DFT results

Q: What does r2SCAN meta-GGA give for Ga substituting for W (Ga_W) in omega-WB2 (1 in 16)?
A: The lattice parameter along the a axis is 3.004 Å, the c-axis length is 14.05 Å, the mean dopant–neighbour distance over the 10 closest atoms is 2.416 Å and the relative change in mean atomic volume is 0.191 %.